crystal	space group	case	method	shortest Na–S bond length, q = +1 [angstrom]
tungstenite (WS2)	P6_3/mmc	Na(i)	r2SCAN+rVV10	2.54